Calculated properties

formula & functional & remark & result \\
\hline
cubic BN (110) grown on rhombohedral YOF (0001) & r²SCAN+rVV10 with HSE06 band edges & - & valence band lineup (BN measured from YOF) 1.04 eV; conduction band lineup (BN measured from YOF) 0.174 eV \\
film of fcc Pt (111) on rhombohedral Tl$_2$O (0001) & r²SCAN+rVV10 & this method failed a lab check: work of separation & ideal work of separation (W$_{sep}$) 1.50 J m⁻² \\
4H-SiC with an amorphous La$_{0.7}$Si$_{0.3}$O$_{1.65}$ overlayer & r²SCAN with hybrid band edges & a learned potential made the glass; this method failed a lab check: barrier for electrons & conduction band lineup (La$_{0.7}$Si$_{0.3}$O$_{1.65}$ measured from 4H-SiC) 1.49 eV \\
Fm-3m ZrO2(111) on P63/mmc MoTe2(0001), fit 2 & r²SCAN+rVV10 & - & ideal work of separation (W$_{sep}$) 0.330 J m⁻²; minimum interfacial distance 3.23 Å; dipole potential step across the interface -0.0489 eV \\